Simulation summary

| compound | symmetry | system | theory | remark | Co-Al bond length (most elongated bond of this type) under a tensile strain of 27.5% [Å] | Co-Al bond length (most elongated bond of this type) under a tensile strain of 30% [Å] |
|---|---|---|---|---|---|---|
| cubic cobalt aluminide (CoAl) | Pm3̄m | tensile loading in the [110] direction, uniaxial stress state | r2SCAN meta-GGA | run without spin, though a magnetic state lies lower at the highest stress; past the first instability in r2SCAN | 2.884 | 2.927 |